Calculated properties

At the PBE0 level, a sheet of ordered W0.5Mo0.5Se2 shows an electron affinity (EA) of 3.30 eV.
According to DFT (PBEsol), a sheet of InSe has an electron affinity (EA) of 4.37 eV.
According to MS2, a sheet of BiSbSe3 has an electron affinity (EA) of 5.04 eV.
According to hybrid DFT (HSE06), a sheet of MoTe2 has an electron affinity (EA) of 3.67 eV.
According to DFT-LDA, a sheet of Zr2SnPtSe8 has an electron affinity (EA) of 5.33 eV.
According to HSE06@PBE, a sheet of BaSn3O4 (remark: doubtful) has an electron affinity (EA) of 3.26 eV.
According to PW91, a sheet of CoCl2 (ε = +1.5% along the shortest lattice translation, zero transverse strain) has an electron affinity (EA) of 6.08 eV.
At the DFT (PBEsol) level, a sheet of MoSe2 (+1% equibiaxial in-plane strain) shows an electron affinity (EA) of 3.91 eV.
At the hybrid DFT (HSE06) level, a sheet of ZrSnS4 shows an electron affinity (EA) of 5.99 eV.
According to HSE06@PBE, a sheet of CdPSe3 has an electron affinity (EA) of 3.75 eV.
According to PBE+D3(BJ), a sheet of MgCdCl4 (+1% uniaxial strain in its plane, at right angles to a shortest lattice vector) has an electron affinity (EA) of 3.50 eV.
According to DFT (PBEsol), a sheet of BiSbS3 (+1.6% biaxial strain in its plane) has an electron affinity (EA) of 5.22 eV.
According to optB88-vdW, a sheet of HfZr2Se6 has an electron affinity (EA) of 5.32 eV.
According to DFT (PBEsol), a sheet of ordered InSe0.5S0.5 (in-plane uniaxial ε = +4%, ⊥ shortest lattice translation, other dimensions kept constant) has an electron affinity (EA) of 4.66 eV.
At the HSEsol level, a sheet of SnS2 shows an electron affinity (EA) of 4.19 eV.
According to DFT (PBE), a sheet of InBr has an electron affinity (EA) of 2.65 eV.
According to HSE06@PBE, a sheet of BiSbTe3 (+6% equibiaxial in-plane strain) (remark: doubtful) has an electron affinity (EA) of 4.96 eV.
According to DFT (PBE), a sheet of ordered GeSe0.25S1.75 (cell parameters taken from Sn4SeS7) (remark: doubtful) has an electron affinity (EA) of 5.89 eV.
At the DFT-LDA level, a sheet of W3S4Se2 (remark: doubtful) shows an electron affinity (EA) of 3.84 eV.
According to DFT (PBE), a sheet of ordered W0.5Mo0.5O3 (remark: doubtful) has an electron affinity (EA) of 8.55 eV.
At the DFT-LDA level, a sheet of ordered MoTe1.5S0.5 (+4.8% equibiaxial in-plane strain) (remark: doubtful) shows an electron affinity (EA) of 4.35 eV.
At the HSE06@PBE level, a sheet of LaTe2I2 shows an electron affinity (EA) of 4.32 eV.
At the DFT (r2SCAN) level, a sheet of TlI (+2% equibiaxial in-plane strain) shows an electron affinity (EA) of 2.37 eV.
According to DFT (r2SCAN), a sheet of GaSe (ε = +1% along the shortest lattice translation, zero transverse strain) has an electron affinity (EA) of 3.68 eV.
According to DFT (r2SCAN), a sheet of GeSb2SeTe3 (-1.5% biaxial strain in its plane) (remark: doubtful) has an electron affinity (EA) of 4.31 eV.
At the WC level, a sheet of Bi4SSe2Te3 (remark: doubtful) shows an electron affinity (EA) of 4.79 eV.
At the DFT (PBE) level, a sheet of NiO8I2 shows an electron affinity (EA) of 6.86 eV.
At the DFT (PBEsol) level, a sheet of ordered Hf0.5Zr0.25Ti0.25S2 shows an electron affinity (EA) of 5.58 eV.
According to DFT (PBE), a sheet of MoO3 has an electron affinity (EA) of 6.58 eV.
According to DFT (PBEsol), a sheet of WSeTe (+0.5% uniaxial strain along a shortest lattice vector) has an electron affinity (EA) of 3.44 eV.
At the DFT (PBE) level, a sheet of PbCl2 shows an electron affinity (EA) of 4.28 eV.
According to HSE06@PBE, a sheet of ordered MoS1.5Se0.5 (ε = +1.5% along the shortest lattice translation, zero transverse strain) (remark: doubtful) has an electron affinity (EA) of 3.70 eV.